Calculated properties

[r2SCAN on r2SCAN+rVV10 geometries] β-Si₃N₄(0001) (6.0 NH₂/nm², 6.0 NH/nm²), N atom (in a molecule with no bond to the surface; bonded to 2 C and Zr; accepting an H bond from N; one of 4 alike) of intact adsorbed Zr(NMe2)4, adsorbate coverage of 0.67 per nm²: initial-state Bader charge of N (no core hole) = -1.31 e, QTAIM charge of N in the presence of the core hole, including the hole's charge = -1.21 e, gain in QTAIM electron population of the adsorbate due to the core hole (exaggerates the charge transfer) = 0.07, difference between the highest and lowest initial-state N 1s shifts of like atoms = 0.43 eV